[LAK on r2SCAN geometries] reduced-density amorphous InGaZnO4 (ρ = 5.53 g cm⁻³), Ga atom (bonded to 4 O; 3.37 Å from the defect) at an O vacancy holding two H (charge +2; as one H on metal and a hydroxyl; the missing O was bonded to 4 In; nearest metals In at 2.3 Å, In at 2.3 Å, In at 2.3 Å, In at 2.6 Å and Ga at 3.6 Å) (remark: such values missed their lab check; a learned potential made the glass): ⁷¹Ga C_Q = 19.5 MHz
[r2SCAN] Ga2O3 in the amorphous phase, Ga atom (bonded to 4 O; to 5 O without the defect; 2.12 Å from the defect) at an O vacancy (charge 0; the missing O was bonded to 3 Ga; nearest metals Ga at 1.4 Å, Ga at 1.6 Å, Ga at 2.1 Å, Ga at 3.0 Å and Ga at 3.4 Å) (remark: such values missed their lab check; a learned potential made the glass): ⁷¹Ga C_Q = 24.2 MHz, quadrupole asymmetry parameter η = 0.76